Calculated properties

compound  method  remark  result
SrZr₀.₇₅Sn₀.₂₅O₃/LaScO₃ interface, pseudomorphic on KNbO₃(001)  a dielectric-dependent hybrid + spin-orbit coupling  -  hole barrier from the first layer into the second -0.635 eV; computed first layer's gap 6.437 eV; computed second layer's gap 6.197 eV
PbHfO₃/BaHf₀.₅Sn₀.₅O₃ interface, pseudomorphic on LaInO₃(001)  a dielectric-dependent hybrid + spin-orbit coupling  -  hole barrier from the first layer into the second 1.215 eV; computed first layer's gap 3.333 eV; computed second layer's gap 6.555 eV
La₀.₅Bi₀.₅Al₀.₂₅Sc₀.₇₅O₃/PbTiO₃ interface, pseudomorphic on PbTiO₃(001)  a dielectric-dependent hybrid + spin-orbit coupling  -  hole barrier from the first layer into the second -0.147 eV; computed first layer's gap 3.676 eV; computed second layer's gap 2.467 eV
β-Al₀.₇₅Ga₁.₂₅O₃/β-Al₁.₅In₀.₂₅Ga₀.₂₅O₃ interface, pseudomorphic on β-Ga₂O₃(010)  a dielectric-dependent hybrid + spin-orbit coupling  this method failed a lab check: barrier for holes  hole barrier from the first layer into the second 0.197 eV
Si0.125Ge0.875/Zn0.0625Mg0.9375S on Ge(110)  HSE06 + spin-orbit coupling  -  hole barrier from the first layer into the second 3.142 eV; computed first layer's gap 0.767 eV; computed second layer's gap 4.373 eV
β-Al0.25Ga1.75O3/β-Al1.25Ga0.75O3 on β-Al0.75In0.25GaO3(010)  a dielectric-dependent hybrid + spin-orbit coupling  this method failed a lab check: barrier for holes  hole barrier from the first layer into the second 0.116 eV
Ge₀.₉₃₇₅Sn₀.₀₆₂₅/In₀.₃₇₅Ga₀.₆₂₅P interface, pseudomorphic on Ge(110)  HSE06 + spin-orbit coupling  -  hole barrier from the first layer into the second 1.117 eV; computed first layer's gap 0.482 eV; computed second layer's gap 1.941 eV
KTa₀.₇₅Nb₀.₂₅O₃/Sr₀.₅Pb₀.₅SnO₃ interface, pseudomorphic on Sr₀.₅Pb₀.₅SnO₃(001)  a dielectric-dependent hybrid + spin-orbit coupling  -  hole barrier from the first layer into the second -0.363 eV; computed first layer's gap 3.306 eV; computed second layer's gap 3.290 eV
CaZrO₃/BaTiO₃ interface, pseudomorphic on KTaO₃(001)  a dielectric-dependent hybrid + spin-orbit coupling  -  hole barrier from the first layer into the second -0.817 eV; computed first layer's gap 6.178 eV; computed second layer's gap 3.197 eV
K₀.₅Ag₀.₅TaO₃/KTaO₃ interface, pseudomorphic on K₀.₅Ag₀.₅TaO₃(001)  a dielectric-dependent hybrid + spin-orbit coupling  -  hole barrier from the first layer into the second 0.307 eV; computed first layer's gap 3.584 eV; computed second layer's gap 3.808 eV
β-AlGaO₃/β-Al₀.₅In₀.₂₅Ga₁.₂₅O₃ interface, pseudomorphic on β-Al₀.₅Ga₁.₅O₃(001)  a dielectric-dependent hybrid + spin-orbit coupling  this method failed a lab check: barrier for holes  hole barrier from the first layer into the second -0.194 eV
Al0.625Ga0.375N/Al0.0625Ga0.9375N on Al0.0625Ga0.9375N(0001)  HSE06 + spin-orbit coupling  this method failed a lab check: barrier for holes  hole barrier from the first layer into the second -0.327 eV